First-principles data

Si on Y's site in cubic Y2O3 (space group Ia-3) (charge +2, C1 but nearly C2 symmetry) was studied in r2SCAN, where its ⟨d(Si–O)⟩ over 4 O neighbors of the defect Si equals 1.683 Å and its total spin moment m_spin equals 1 μB.